DFT results

Compound  Case  Method  Remark  Average ΔE<sub>seg</sub> per antisite with respect to substitution in bulk TiSi<sub>2</sub> (negative values favor segregation) [eV]
Ti substituting for Si at the asymmetric 82° grain boundary (-1 3 -2)/(-1 0 1) in C54 TiSi2  lowest arrangement found, 4.97 antisite atoms per nm², with a the shortest axis and c the longest  RPBE  not checked against measurements; a lower structure may exist  -1.22